First-principles data

We ran HSE03 on MgGeV2O8 (Amm2) (on the lattice of MgSiV2O8) and found that its calculated smallest direct gap is 1.923 eV.